First-principles data

When CaMgBiBr (calcium magnesium bismuth bromide) in R-3m is calculated with evGW0@r2SCAN, the calculated smallest direct gap is 2.303 eV.
We ran PET-OMAD-S (machine-learned potential) on TiSiC2 in P3m1 (at a pressure of 6 GPa) and found that its mean lattice thermal conductivity at 300 K is 68.74 W/(m K), its lattice thermal conductivity across the c axis at 300 K is 82.98 W/(m K), its lattice thermal conductivity along the c axis at 300 K is 40.26 W/(m K) and its mean lattice thermal conductivity at 300 K with a single isotope of each element is 72.89 W/(m K).